| crystal | space group | system | functional | remark | result |
|---|---|---|---|---|---|
| trigonal Bi2Ca2Ba | P-3m1 | - | SCAN | doubtful: it includes the strain energy of another functional's geometry | formation energy from the elements -1.1 eV atom⁻¹ |
| hexagonal Be2Na2SbAs | P-6m2 | 1 + 1 superlattice | DFT (LDA) | - | K_0 44 GPa |